Calculated properties

[MS-B86bl] FeIn2Se4 in I-42m, (101) surface, 15.4 Å film: net moment = 0.57 μB/atom